Relaxed structures from a DFT study of Be on Ga's site next to S on O's site in Ga2O3 (C2/m)

They can include metastable forms and reference structures, such as a clean host or a free molecule. Learned potentials proposed many of the starting structures, and made any amorphous part.

A periodic cell (BeGa67O101S, charge +3), relaxed in HSE06:
170
Lattice="-3.3664 -4.563 -11.2802 -1.3865 -12.168 5.6401 -10.8923 6.084 -5.6401" pbc="T T T"
Ga -13.568 1.52 -15.265
O -13.122 -4.558 -13.469
O -13.18 -1.529 -13.49
O -13.11 1.507 -13.497
Ga -10.19 -3.012 -12.906
Ga -10.17 0.027 -12.93
O -9.215 -4.544 -12.619
O -9.188 -1.494 -12.628
Ga -13.48 -6.061 -12.309
Ga -13.434 -3.048 -12.31
Ga -13.422 -0.001 -12.333
O -5.399 -4.571 -11.692
O -11.533 -0.004 -11.659
O -11.562 -6.062 -11.61
O -11.55 -3.036 -11.625
O -7.43 -6.1 -11.042
O -13.63 -7.588 -10.902
O -13.624 -4.558 -10.904
O -7.455 -3.061 -10.92
O -13.618 -1.527 -10.918
Ga -5.524 -6.079 -10.382
Ga -11.718 1.501 -10.257
Ga -11.706 -10.624 -10.211
Ga -11.757 -7.591 -10.22
Ga -11.722 -4.57 -10.21
Ga -5.584 -3.091 -10.235
Ga -11.707 -1.543 -10.224
Ga -8.811 -9.105 -9.859
O -9.822 -7.604 -9.946
Ga -8.816 -6.1 -9.864
O -3.638 -6.09 -9.949
O -9.777 -4.581 -9.85
O -9.781 -1.557 -9.884
O -9.791 1.49 -9.929
Ga -8.768 -3.061 -9.589
Ga -8.828 -0.03 -9.576
O -5.823 -7.625 -9.301
O -12.019 -12.135 -9.058
O -5.924 -4.627 -9.117
O -12.034 -3.063 -9.059
O -12.023 -0.018 -9.092
O -12.009 3.031 -9.123
O -12.019 -9.104 -9.047
O -12.031 -6.092 -9.042
O -5.945 -1.603 -9.033
O -8.108 -8.912 -8.087
O -8.11 -6.304 -8.089
O -8.323 -12.14 -7.813
O -8.326 -3.076 -7.798
O -8.324 0.002 -7.822
Ga -5.225 -7.618 -7.61
Ga -11.536 3.041 -7.361
Ga -5.472 -13.681 -7.307
Ga -5.512 -10.636 -7.343
Ga -11.563 -9.097 -7.283
S -7.71 -7.605 -7.319
Ga -11.562 -6.109 -7.28
Ga -5.508 -4.604 -7.335
Ga -11.566 -3.059 -7.292
Ga -5.463 -1.573 -7.261
Ga -11.545 -0.012 -7.326
O -4.52 -12.139 -7.003
O -10.532 -10.606 -7.021
O -4.493 -9.137 -7.005
O -4.486 -6.1 -7.01
O -10.543 -4.597 -7.011
O -4.502 -3.109 -6.997
O -10.573 -1.54 -7.001
O -10.562 1.516 -7.04
O -10.565 4.572 -7.049
O -10.524 -7.603 -6.922
Ga -8.673 -13.722 -6.693
Ga -2.557 -3.061 -6.715
Ga -8.672 -1.497 -6.675
Ga -8.669 1.524 -6.65
Ga -8.723 -10.746 -6.543
Ga -8.732 -4.468 -6.535
O -6.811 -13.683 -5.988
O -6.886 -10.468 -6.043
O -12.928 -9.134 -6.027
O -12.933 -6.095 -6.025
O -6.89 -4.754 -6.044
O -6.812 -1.546 -5.969
O -6.791 1.525 -5.959
Be -9.299 -7.605 -5.911
O -2.717 -4.584 -5.306
O -2.717 -1.543 -5.313
O -8.84 0.008 -5.258
O -8.817 3.061 -5.267
O -8.837 -12.174 -5.219
O -8.904 -9.045 -5.208
O -8.913 -6.165 -5.206
O -8.85 -3.041 -5.209
Ga -13.113 -7.612 -4.629
Ga -6.93 3.073 -4.566
Ga -6.985 -12.285 -4.506
Ga -6.985 -2.928 -4.51
Ga -6.971 0.059 -4.549
Ga -7.029 -9.271 -4.432
Ga -7.034 -5.949 -4.439
O -5.067 -15.224 -4.283
O -5.094 -12.171 -4.282
O -5.121 -9.134 -4.325
O -11.169 -7.608 -4.284
O -5.126 -6.094 -4.341
O -11.2 -4.538 -4.282
O -5.089 -3.042 -4.301
O -11.198 -1.508 -4.271
O -5.059 0.018 -4.277
O -11.162 1.516 -4.304
Ga -4.097 -4.576 -4.066
Ga -4.098 -13.696 -3.987
Ga -4.098 -10.647 -3.999
Ga -4.113 -7.613 -4.032
Ga -4.076 -1.514 -4.048
Ga -10.193 -0.001 -3.968
Ga -10.173 3.038 -4.01
Ga -10.269 -9.159 -3.88
Ga -10.283 -6.053 -3.878
Ga -10.234 -3.019 -3.929
O -7.261 -7.607 -3.517
O -7.346 -10.748 -3.371
O -7.354 -4.466 -3.385
O -7.33 -1.448 -3.39
O -7.293 1.572 -3.397
O -3.651 -7.623 -2.258
O -3.622 -4.59 -2.307
O -3.591 -1.51 -2.291
O -3.626 -13.708 -2.224
O -3.639 -10.654 -2.231
O -9.692 -9.12 -2.166
O -9.705 -6.062 -2.164
O -9.757 -3.02 -2.169
O -3.581 1.524 -2.226
Ga -6.845 -7.606 -1.665
Ga -6.834 -10.692 -1.591
Ga -6.852 -4.522 -1.613
Ga -6.857 -1.486 -1.627
O -5.858 -12.217 -1.364
O -5.875 -9.138 -1.419
O -5.879 -6.068 -1.418
O -11.993 -4.55 -1.388
O -5.848 -3.01 -1.379
Ga -3.894 -3.048 -1.188
Ga -3.934 -12.183 -1.075
Ga -3.944 -9.134 -1.073
Ga -3.934 -6.097 -1.132
Ga -3.924 -0.007 -1.115
Ga -10.058 -7.59 -1.001
Ga -10.091 -4.542 -1.008
O -2.023 -3.055 -0.499
O -2.042 -9.138 -0.386
O -8.163 -7.582 -0.354
O -2.033 -6.1 -0.429
O -8.187 -4.542 -0.327
O -4.073 -4.566 0.223
O -4.104 -10.653 0.335
O -4.097 -7.601 0.327
O -10.226 -6.064 0.381
Ga -2.156 -4.605 0.892
Ga -2.232 -10.64 1.03
Ga -2.215 -7.61 1.024
O -6.403 -9.099 1.375
O -6.397 -6.068 1.405
Ga -5.437 -10.638 1.641
Ga -5.394 -7.594 1.675
O -2.56 -6.062 2.15
O -2.521 -12.174 2.174
O -2.567 -9.119 2.194
Ga -2.065 -12.166 3.947

A periodic cell (BeGa67O101S, charge +1), relaxed in HSE06:
170
Lattice="-3.3664 -4.563 -11.2802 -1.3865 -12.168 5.6401 -10.8923 6.084 -5.6401" pbc="T T T"
Ga -13.536 1.546 -15.232
O -13.101 -4.565 -13.507
O -13.109 -1.527 -13.503
O -13.109 1.534 -13.441
Ga -10.19 -3.016 -12.974
Ga -10.208 0.043 -12.931
O -9.226 -1.493 -12.651
O -9.232 -4.548 -12.635
Ga -13.443 -6.098 -12.397
Ga -13.483 -3.039 -12.369
Ga -13.439 -0.043 -12.33
O -11.562 -3.018 -11.696
O -11.555 -6.072 -11.619
O -5.415 -4.554 -11.625
O -11.559 0.015 -11.632
O -13.602 -7.634 -11.048
O -13.636 -4.544 -10.955
O -7.478 -6.073 -10.911
O -7.493 -3.054 -10.902
O -13.605 -1.525 -10.921
Ga -11.742 -4.456 -10.394
Ga -11.679 -7.752 -10.336
Ga -11.714 -10.712 -10.224
Ga -5.562 -6.071 -10.229
Ga -5.592 -3.03 -10.226
Ga -11.727 -1.508 -10.217
Ga -11.685 1.497 -10.19
O -9.817 -7.619 -9.893
O -3.643 -6.053 -9.894
O -9.887 -4.617 -9.876
O -9.818 -1.543 -9.929
O -9.792 1.51 -9.908
Ga -8.812 -9.143 -9.615
Ga -8.82 -6.102 -9.606
Ga -8.861 -3.081 -9.63
Ga -8.823 -0.028 -9.624
O -12.062 -12.204 -9.063
O -12.033 -9.201 -9.086
O -5.9 -7.591 -9.081
O -5.885 -4.543 -9.07
O -12.048 -3.065 -9.098
O -5.904 -1.508 -9.071
O -12.046 -0.014 -9.053
O -12.052 3.047 -9.097
S -12.506 -6.309 -8.684
O -13.976 -7.039 -8.287
O -8.313 -6.096 -7.852
O -8.404 -3.092 -7.861
O -8.373 -0.039 -7.853
O -8.357 -12.162 -7.835
O -8.386 -9.109 -7.838
Ga -5.469 -10.656 -7.3
Ga -11.555 -9.024 -7.309
Ga -5.475 -7.593 -7.299
Ga -5.437 -4.551 -7.298
Ga -11.589 -3.193 -7.308
Ga -5.422 -1.506 -7.304
Ga -11.582 -0.067 -7.277
Ga -11.595 3.012 -7.309
O -4.473 -12.185 -7.023
O -10.618 -10.597 -7.003
O -4.489 -9.124 -7.025
O -4.459 -6.081 -7.002
O -10.661 -4.744 -6.962
O -4.392 -3.02 -7.048
O -10.626 -1.616 -7.024
O -10.612 1.484 -7.023
O -10.611 4.537 -6.998
O -10.627 -7.497 -6.876
Be -11.467 -6.121 -6.826
Ga -8.705 -13.68 -6.678
Ga -8.706 -10.632 -6.686
Ga -8.725 -7.589 -6.678
Ga -8.739 -4.602 -6.697
Ga -8.708 -1.561 -6.707
Ga -8.687 1.49 -6.698
Ga -2.578 -3.197 -6.483
O -6.802 -13.703 -5.994
O -6.816 -10.643 -6.009
O -12.961 -9.086 -6.043
O -6.811 -7.6 -6.001
O -6.784 -4.546 -6.018
O -6.779 -1.533 -6.031
O -6.773 1.487 -6.023
O -12.856 -6.076 -5.923
O -2.705 -1.517 -5.399
O -8.863 -12.174 -5.274
O -8.848 -9.133 -5.264
O -8.83 -6.069 -5.258
O -8.844 -3.049 -5.301
O -8.846 -0.019 -5.297
O -8.844 3.021 -5.282
O -2.712 -4.605 -5.203
Ga -6.993 -12.146 -4.596
Ga -6.971 -9.112 -4.593
Ga -13.054 -7.585 -4.603
Ga -6.956 -6.083 -4.604
Ga -6.948 -3.046 -4.626
Ga -6.948 -0.014 -4.623
Ga -6.952 3.021 -4.604
O -5.076 -12.111 -4.316
O -5.056 -9.095 -4.278
O -5.05 -6.079 -4.269
O -5.011 -3.03 -4.307
O -11.178 -1.517 -4.272
O -5.019 -0.001 -4.308
O -11.181 1.53 -4.276
O -5.021 -15.164 -4.192
Ga -4.092 -13.622 -4.216
O -11.17 -7.616 -4.207
O -11.169 -4.569 -4.219
Ga -4.07 -10.603 -3.977
Ga -10.18 -9.141 -3.967
Ga -4.056 -7.589 -3.976
Ga -10.174 -6.094 -3.97
Ga -10.184 -3.038 -4.013
Ga -4.029 -1.51 -4.005
Ga -10.191 0.008 -4.006
Ga -10.199 3.056 -4.002
Ga -4.088 -4.566 -3.929
O -7.266 -4.551 -3.452
O -7.273 -1.525 -3.452
O -7.283 1.502 -3.459
O -7.29 -10.638 -3.425
O -7.305 -7.595 -3.43
O -3.634 -10.55 -2.193
O -9.734 -9.152 -2.193
O -3.587 -7.564 -2.207
O -9.726 -6.112 -2.196
O -3.604 -4.542 -2.178
O -9.7 -3.05 -2.249
O -3.605 -1.508 -2.218
O -3.615 1.527 -2.189
Ga -6.791 -10.653 -1.661
Ga -6.844 -7.601 -1.658
Ga -6.812 -4.562 -1.684
Ga -6.837 -1.509 -1.671
O -5.752 -12.182 -1.435
O -5.847 -9.111 -1.353
O -5.844 -6.084 -1.371
O -12.007 -4.577 -1.357
O -5.856 -3.028 -1.358
Ga -10.081 -4.587 -1.105
Ga -3.863 -12.035 -0.98
Ga -3.927 -9.058 -1.033
Ga -10.086 -7.632 -1.038
Ga -3.932 -6.065 -1.028
Ga -3.935 -3.02 -1.03
Ga -3.942 0.006 -1.038
O -2.037 -9.138 -0.359
O -8.186 -7.621 -0.355
O -2.041 -6.085 -0.352
O -8.174 -4.59 -0.402
O -2.045 -3.03 -0.364
O -4.086 -10.639 0.388
O -4.092 -7.6 0.368
O -10.238 -6.089 0.369
O -4.099 -4.555 0.376
Ga -2.193 -7.605 1.041
Ga -2.177 -10.655 1.067
Ga -2.204 -4.559 1.053
O -6.427 -9.132 1.376
O -6.427 -6.102 1.362
Ga -5.44 -10.645 1.675
Ga -5.436 -7.614 1.668
O -2.578 -12.185 2.227
O -2.551 -9.128 2.198
O -2.547 -6.085 2.204
Ga -2.095 -12.194 3.991
Ga -2.108 -9.141 3.965

A periodic cell (BeGa67O101S, charge -1), relaxed in HSE06:
170
Lattice="-3.3664 -4.563 -11.2802 -1.3865 -12.168 5.6401 -10.8923 6.084 -5.6401" pbc="T T T"
Ga -13.57 1.528 -15.254
O -13.102 -4.552 -13.519
O -13.115 -1.515 -13.49
O -13.122 1.51 -13.477
Ga -10.191 -3.014 -12.952
Ga -10.195 0.052 -12.929
O -9.217 -4.546 -12.656
O -9.214 -1.488 -12.65
Ga -13.434 -6.08 -12.359
Ga -13.467 -3.035 -12.351
Ga -13.457 -0.001 -12.322
O -11.555 -6.074 -11.693
O -11.543 -3.017 -11.663
O -5.417 -4.565 -11.634
O -11.549 0.016 -11.642
O -13.637 -7.664 -10.999
O -13.64 -4.497 -11.007
O -7.477 -6.08 -10.908
O -7.456 -3.027 -10.913
O -13.606 -1.499 -10.922
Ga -11.698 -7.679 -10.287
Ga -11.696 -4.484 -10.297
Ga -11.714 -10.676 -10.217
Ga -5.586 -6.079 -10.232
Ga -5.557 -3.031 -10.23
Ga -11.709 -1.486 -10.231
Ga -11.703 1.541 -10.239
O -9.789 -7.617 -9.922
O -3.67 -6.079 -9.906
O -9.788 -4.553 -9.926
O -9.786 -1.512 -9.921
O -9.789 1.522 -9.901
Ga -8.806 -9.135 -9.615
Ga -8.831 -6.085 -9.6
Ga -8.804 -3.036 -9.622
Ga -8.799 0.003 -9.621
O -12.041 -12.186 -9.063
O -12.031 -9.174 -9.071
O -5.924 -7.605 -9.086
O -5.913 -4.553 -9.078
O -12.032 -2.989 -9.084
O -5.898 -1.511 -9.073
O -12.043 0.02 -9.074
O -12.046 3.046 -9.076
S -12.41 -6.079 -8.865
O -8.357 -12.151 -7.838
O -8.383 -9.102 -7.833
O -8.321 -6.086 -7.842
O -8.382 -3.068 -7.842
O -8.358 -0.014 -7.845
Ga -5.454 -10.65 -7.309
Ga -11.576 -9.004 -7.294
Ga -5.489 -7.599 -7.305
Ga -5.482 -4.567 -7.297
Ga -11.577 -3.162 -7.306
Ga -5.426 -1.516 -7.297
Ga -11.582 -0.048 -7.301
Ga -11.592 3.018 -7.303
O -4.462 -12.171 -7.038
O -10.613 -10.582 -7.003
O -4.488 -9.113 -7.045
O -4.486 -6.087 -7.013
O -4.488 -3.061 -6.988
O -10.614 -1.584 -7.016
O -10.606 1.493 -7.009
O -10.61 4.543 -6.991
O -10.647 -7.468 -6.918
Be -11.499 -6.083 -6.941
O -10.648 -4.697 -6.924
Ga -8.685 -13.675 -6.68
Ga -8.702 -10.627 -6.675
Ga -8.748 -7.579 -6.673
Ga -8.749 -4.59 -6.681
Ga -2.567 -3.057 -6.664
Ga -8.7 -1.541 -6.693
Ga -8.688 1.508 -6.685
O -6.79 -13.682 -6.007
O -6.796 -10.642 -6.009
O -12.936 -9.119 -6.002
O -6.814 -7.605 -5.997
O -12.861 -6.086 -5.954
O -6.818 -4.565 -5.999
O -6.798 -1.525 -6.019
O -6.791 1.514 -6.007
O -8.841 -12.158 -5.273
O -8.848 -9.126 -5.26
O -2.716 -4.562 -5.27
O -8.854 -3.041 -5.28
O -2.706 -1.521 -5.263
O -8.851 -0.003 -5.289
O -8.851 3.034 -5.268
O -8.842 -6.085 -5.244
Ga -6.935 -12.16 -4.595
Ga -6.946 -9.122 -4.596
Ga -13.084 -7.585 -4.606
Ga -6.962 -6.083 -4.595
Ga -6.959 -3.046 -4.613
Ga -6.951 -0.004 -4.611
Ga -6.952 3.032 -4.592
O -5.034 -15.196 -4.268
O -5.02 -12.165 -4.285
O -5.031 -9.133 -4.277
O -5.046 -6.081 -4.27
O -5.044 -3.036 -4.262
O -11.185 -1.517 -4.282
O -5.043 -0.001 -4.257
O -11.19 1.528 -4.282
O -11.18 -7.612 -4.207
O -11.183 -4.563 -4.218
Ga -4.009 -13.674 -3.98
Ga -4.009 -10.655 -3.983
Ga -10.187 -9.128 -3.964
Ga -4.059 -7.606 -3.983
Ga -10.196 -6.086 -3.965
Ga -4.062 -4.56 -3.977
Ga -10.197 -3.038 -3.992
Ga -4.047 -1.518 -3.976
Ga -10.2 0.006 -4.002
Ga -10.206 3.05 -3.984
O -7.29 -1.519 -3.457
O -7.278 -10.645 -3.432
O -7.289 -7.605 -3.429
O -7.29 -4.558 -3.436
O -7.292 1.517 -3.441
O -3.692 -13.73 -2.173
O -3.693 -10.607 -2.176
O -9.734 -9.136 -2.187
O -3.612 -7.593 -2.205
O -9.732 -6.094 -2.188
O -3.607 -4.555 -2.202
O -9.726 -3.044 -2.227
O -3.606 -1.514 -2.195
O -3.603 1.529 -2.194
Ga -6.81 -10.649 -1.655
Ga -6.847 -7.596 -1.653
Ga -6.832 -4.554 -1.667
Ga -6.836 -1.506 -1.684
O -5.853 -6.077 -1.368
O -12.006 -4.582 -1.379
O -5.852 -3.029 -1.374
O -5.836 -12.168 -1.347
O -5.867 -9.108 -1.341
Ga -3.935 -6.079 -1.05
Ga -10.094 -4.566 -1.061
Ga -3.872 -12.168 -1.045
Ga -3.945 -9.11 -1.029
Ga -10.084 -7.612 -1.03
Ga -3.941 -3.033 -1.04
Ga -3.94 0.007 -1.036
O -2.043 -9.134 -0.37
O -8.186 -7.61 -0.351
O -2.044 -6.091 -0.371
O -8.177 -4.576 -0.371
O -2.05 -3.045 -0.368
O -4.089 -10.654 0.377
O -4.098 -7.607 0.365
O -10.24 -6.102 0.375
O -4.099 -4.569 0.363
Ga -2.193 -10.674 1.034
Ga -2.202 -7.619 1.034
Ga -2.209 -4.566 1.04
O -6.424 -9.135 1.383
O -6.422 -6.095 1.366
Ga -5.428 -10.655 1.665
Ga -5.438 -7.613 1.666
O -2.567 -12.176 2.227
O -2.544 -9.133 2.197
O -2.55 -6.089 2.194
Ga -2.096 -12.189 3.986
Ga -2.081 -9.135 3.97

A periodic cell (BeGa67O101S, charge +3), relaxed in DD-r2SCAN (26.5% exact exchange):
170
Lattice="-3.3153 -4.5262 -11.2031 -1.3831 -12.0698 5.6015 -10.7797 6.0349 -5.6015" pbc="T T T"
Ga -13.411 1.507 -15.157
O -12.968 -4.524 -13.376
O -13.031 -1.518 -13.395
O -12.957 1.494 -13.401
Ga -10.079 -2.989 -12.818
Ga -10.061 0.026 -12.84
O -9.107 -4.509 -12.534
O -9.081 -1.482 -12.544
Ga -13.33 -6.016 -12.223
Ga -13.285 -3.027 -12.223
Ga -13.274 -0.001 -12.244
O -5.329 -4.534 -11.604
O -11.405 -0.006 -11.573
O -11.432 -6.016 -11.527
O -11.42 -3.014 -11.541
O -7.346 -6.052 -10.959
O -13.487 -7.529 -10.83
O -13.48 -4.522 -10.831
O -7.372 -3.038 -10.847
O -13.475 -1.515 -10.845
Ga -5.46 -6.031 -10.304
Ga -5.518 -3.066 -10.164
Ga -11.585 -1.531 -10.152
Ga -11.597 1.487 -10.183
Ga -11.583 -10.542 -10.14
Ga -11.632 -7.532 -10.149
Ga -11.599 -4.533 -10.139
O -9.716 -7.544 -9.865
O -3.591 -6.043 -9.875
O -9.689 1.474 -9.856
Ga -8.712 -9.035 -9.779
Ga -8.717 -6.051 -9.785
O -9.675 -4.544 -9.779
O -9.678 -1.546 -9.813
Ga -8.668 -3.037 -9.522
Ga -8.725 -0.033 -9.511
O -5.764 -7.564 -9.227
O -11.89 3.007 -9.055
O -11.904 -12.041 -8.994
O -11.905 -9.033 -8.986
O -11.916 -6.044 -8.981
O -5.862 -4.59 -9.049
O -11.917 -3.038 -8.995
O -5.883 -1.588 -8.972
O -11.907 -0.018 -9.025
O -8.02 -8.846 -8.015
O -8.022 -6.25 -8.018
O -8.227 -12.038 -7.758
O -8.228 -0.002 -7.768
O -8.229 -3.057 -7.745
Ga -5.157 -7.558 -7.552
Ga -5.415 -13.575 -7.256
Ga -5.453 -10.556 -7.287
S -7.618 -7.545 -7.252
Ga -5.449 -4.563 -7.279
Ga -11.432 -0.014 -7.273
Ga -11.422 3.015 -7.306
Ga -11.454 -9.026 -7.234
Ga -11.453 -6.06 -7.232
Ga -11.455 -3.036 -7.241
Ga -5.406 -1.558 -7.213
O -4.462 -12.046 -6.956
O -10.426 -10.52 -6.975
O -4.435 -9.07 -6.956
O -4.429 -6.047 -6.959
O -10.437 -4.562 -6.965
O -10.463 -1.531 -6.954
O -10.451 1.502 -6.991
O -10.454 4.533 -7.001
O -10.42 -7.543 -6.879
O -4.446 -3.081 -6.949
Ga -2.522 -3.035 -6.664
Ga -8.581 -13.608 -6.645
Ga -8.581 -1.489 -6.627
Ga -8.575 1.508 -6.603
Ga -8.632 -10.652 -6.501
Ga -8.641 -4.441 -6.494
O -6.808 -10.392 -5.992
O -12.797 -9.061 -5.978
O -12.802 -6.046 -5.977
O -6.812 -4.709 -5.993
O -6.735 -13.574 -5.943
Be -9.211 -7.545 -5.865
O -6.737 -1.533 -5.925
O -6.716 1.511 -5.914
O -2.686 -4.548 -5.268
O -2.687 -1.531 -5.276
O -8.751 -12.077 -5.189
O -8.816 -8.983 -5.171
O -8.825 -6.107 -5.169
O -8.764 -3.017 -5.179
O -8.754 0.005 -5.224
O -8.73 3.034 -5.234
Ga -12.986 -7.551 -4.594
Ga -6.915 -12.183 -4.48
Ga -6.915 -2.91 -4.484
Ga -6.901 0.054 -4.518
Ga -6.861 3.045 -4.534
Ga -6.96 -9.198 -4.398
Ga -6.966 -5.903 -4.405
O -5.07 -9.06 -4.291
O -11.059 -7.548 -4.252
O -5.074 -6.048 -4.306
O -5.037 -3.021 -4.265
O -11.055 1.504 -4.269
O -5.016 -15.101 -4.248
O -5.041 -12.072 -4.248
O -11.094 -4.5 -4.248
O -11.091 -1.496 -4.237
O -5.008 0.015 -4.242
Ga -4.049 -13.585 -3.958
Ga -4.049 -10.561 -3.97
Ga -4.062 -7.553 -4
Ga -4.049 -4.542 -4.032
Ga -4.029 -1.505 -4.014
Ga -10.067 3.012 -3.981
Ga -10.127 -2.994 -3.902
Ga -10.088 -0.001 -3.938
Ga -10.166 -9.089 -3.849
Ga -10.18 -6.002 -3.847
O -7.198 -7.547 -3.49
O -7.288 -4.43 -3.359
O -7.264 -1.442 -3.367
O -7.23 1.555 -3.372
O -7.28 -10.664 -3.345
O -3.58 -4.554 -2.285
O -3.549 -1.499 -2.269
O -3.581 -13.597 -2.207
O -3.595 -10.569 -2.214
O -9.589 -9.048 -2.15
O -3.607 -7.563 -2.24
O -9.653 -2.999 -2.155
O -3.538 1.513 -2.208
O -9.602 -6.016 -2.148
Ga -6.786 -7.546 -1.653
Ga -6.773 -10.606 -1.579
Ga -6.791 -4.486 -1.6
Ga -6.797 -1.475 -1.617
O -5.8 -12.119 -1.355
O -5.818 -9.065 -1.41
O -5.822 -6.02 -1.408
O -11.877 -4.516 -1.379
O -5.791 -2.986 -1.366
Ga -3.858 -3.024 -1.171
Ga -3.896 -12.085 -1.064
Ga -3.907 -9.061 -1.063
Ga -3.897 -6.05 -1.118
Ga -3.887 -0.006 -1.102
Ga -9.962 -7.53 -0.992
Ga -9.994 -4.508 -0.999
O -2.005 -3.032 -0.485
O -2.025 -9.065 -0.378
O -2.015 -6.052 -0.418
O -8.085 -7.522 -0.345
O -8.108 -4.507 -0.319
O -4.041 -4.53 0.229
O -4.073 -10.568 0.332
O -4.066 -7.539 0.324
O -10.136 -6.017 0.376
Ga -2.144 -4.568 0.892
Ga -2.218 -10.554 1.024
Ga -2.201 -7.549 1.018
O -6.35 -9.029 1.371
O -6.346 -6.022 1.401
Ga -5.387 -10.555 1.634
Ga -5.345 -7.536 1.667
O -2.551 -6.013 2.141
O -2.51 -12.076 2.163
O -2.559 -9.045 2.182
Ga -2.061 -12.07 3.924

A periodic cell (BeGa67O101S, charge +1), relaxed in DD-r2SCAN (26.5% exact exchange):
170
Lattice="-3.3153 -4.5262 -11.2031 -1.3831 -12.0698 5.6015 -10.7797 6.0349 -5.6015" pbc="T T T"
Ga -13.378 1.532 -15.13
O -12.945 -4.527 -13.413
O -12.954 -1.511 -13.411
O -12.955 1.524 -13.353
Ga -10.076 -2.989 -12.886
Ga -10.093 0.044 -12.845
O -9.115 -1.479 -12.567
O -9.122 -4.51 -12.548
Ga -13.294 -6.047 -12.308
Ga -13.33 -3.011 -12.284
Ga -13.289 -0.038 -12.246
O -11.429 -2.991 -11.611
O -11.427 0.016 -11.551
O -11.425 -6.023 -11.534
O -5.342 -4.516 -11.543
O -13.458 -7.573 -10.967
O -13.49 -4.506 -10.883
O -13.459 -1.511 -10.85
O -7.391 -6.022 -10.839
O -7.406 -3.027 -10.83
Ga -11.552 -7.687 -10.265
Ga -11.612 -4.418 -10.321
Ga -11.586 -10.623 -10.156
Ga -5.495 -6.021 -10.16
Ga -5.524 -3.006 -10.157
Ga -11.6 -1.493 -10.149
Ga -11.56 1.489 -10.125
O -9.709 -1.528 -9.858
O -9.709 -7.556 -9.822
O -3.595 -6.005 -9.826
O -9.779 -4.578 -9.803
O -9.685 1.501 -9.839
Ga -8.756 -3.054 -9.562
Ga -8.719 -0.025 -9.558
Ga -8.705 -9.068 -9.549
Ga -8.714 -6.052 -9.537
O -11.941 -12.104 -9.002
O -11.911 -9.126 -9.022
O -5.837 -7.529 -9.019
O -5.824 -4.507 -9.008
O -11.926 -3.038 -9.035
O -5.841 -1.495 -9.009
O -11.924 -0.01 -8.993
O -11.933 3.025 -9.035
S -12.377 -6.257 -8.621
O -13.837 -6.993 -8.218
O -8.255 -12.062 -7.782
O -8.282 -9.034 -7.785
O -8.211 -6.044 -7.797
O -8.299 -3.063 -7.807
O -8.272 -0.035 -7.8
Ga -5.408 -10.568 -7.25
Ga -11.434 -8.951 -7.258
Ga -5.414 -7.53 -7.25
Ga -11.47 -3.163 -7.258
Ga -5.365 -1.492 -7.255
Ga -11.479 2.99 -7.261
Ga -5.377 -4.511 -7.249
Ga -11.464 -0.064 -7.229
O -4.417 -12.085 -6.977
O -10.502 -10.512 -6.958
O -4.431 -9.048 -6.981
O -4.403 -6.029 -6.958
O -4.337 -2.992 -7.005
O -10.511 -1.599 -6.978
O -10.497 1.475 -6.978
O -10.497 4.503 -6.955
O -10.539 -4.697 -6.911
O -10.507 -7.44 -6.825
Be -11.34 -6.068 -6.772
Ga -8.611 -1.545 -6.659
Ga -8.591 1.481 -6.652
Ga -8.609 -13.568 -6.632
Ga -8.608 -10.545 -6.639
Ga -8.622 -7.527 -6.63
Ga -8.636 -4.561 -6.647
Ga -2.538 -3.164 -6.448
O -6.737 -10.556 -5.964
O -12.824 -9.012 -6
O -6.731 -7.537 -5.956
O -6.706 -4.507 -5.973
O -6.702 -1.518 -5.985
O -6.696 1.477 -5.979
O -6.724 -13.59 -5.949
O -12.724 -6.024 -5.879
O -2.671 -1.502 -5.364
O -8.752 -3.022 -5.265
O -8.756 -0.017 -5.263
O -8.754 2.997 -5.25
O -8.773 -12.073 -5.242
O -8.756 -9.058 -5.23
O -8.737 -6.018 -5.223
O -2.679 -4.564 -5.176
Ga -6.921 -12.046 -4.565
Ga -6.898 -9.037 -4.561
Ga -12.925 -7.521 -4.572
Ga -6.882 -6.032 -4.571
Ga -6.874 -3.019 -4.591
Ga -6.875 -0.012 -4.59
Ga -6.88 2.998 -4.573
O -5.022 -12.012 -4.284
O -4.956 -3.003 -4.276
O -4.965 0 -4.275
O -4.973 -15.046 -4.165
Ga -4.05 -13.516 -4.182
O -5.002 -9.019 -4.248
O -11.06 -7.552 -4.174
O -4.995 -6.027 -4.238
O -11.058 -4.531 -4.185
O -11.066 -1.504 -4.239
O -11.069 1.517 -4.244
Ga -4.021 -10.514 -3.951
Ga -10.075 -3.012 -3.982
Ga -3.975 -1.495 -3.977
Ga -10.082 0.008 -3.977
Ga -10.091 3.032 -3.974
Ga -10.072 -9.064 -3.94
Ga -4.005 -7.525 -3.949
Ga -10.064 -6.043 -3.941
Ga -4.035 -4.527 -3.904
O -7.222 -10.551 -3.401
O -7.236 -7.532 -3.405
O -7.197 -4.512 -3.426
O -7.205 -1.51 -3.426
O -7.216 1.491 -3.435
O -3.594 -10.463 -2.179
O -9.63 -9.075 -2.179
O -3.541 -7.502 -2.192
O -9.62 -6.061 -2.18
O -3.558 -4.504 -2.165
O -9.597 -3.024 -2.229
O -3.561 -1.495 -2.203
O -3.57 1.516 -2.174
Ga -6.75 -4.525 -1.672
Ga -6.776 -1.496 -1.658
Ga -6.729 -10.565 -1.649
Ga -6.781 -7.538 -1.646
O -5.695 -12.082 -1.427
O -5.784 -6.034 -1.364
O -11.89 -4.537 -1.351
O -5.788 -9.035 -1.345
O -5.797 -3.003 -1.35
Ga -9.983 -4.55 -1.094
Ga -3.825 -11.939 -0.976
Ga -3.888 -8.984 -1.025
Ga -9.987 -7.568 -1.031
Ga -3.891 -6.015 -1.021
Ga -3.895 -2.994 -1.023
Ga -3.903 0.007 -1.031
O -2.014 -9.061 -0.354
O -8.093 -4.554 -0.395
O -2.022 -3.004 -0.359
O -8.106 -7.559 -0.349
O -2.018 -6.033 -0.346
O -4.051 -10.55 0.381
O -4.056 -7.536 0.362
O -10.145 -6.039 0.362
O -4.063 -4.516 0.369
Ga -2.175 -7.542 1.034
Ga -2.186 -4.521 1.045
Ga -2.161 -10.566 1.059
O -6.37 -9.055 1.37
O -6.37 -6.05 1.356
Ga -5.386 -10.557 1.664
Ga -5.382 -7.55 1.657
O -2.569 -12.083 2.211
O -2.54 -9.052 2.183
O -2.534 -6.035 2.189
Ga -2.101 -9.065 3.937
Ga -2.087 -12.093 3.963
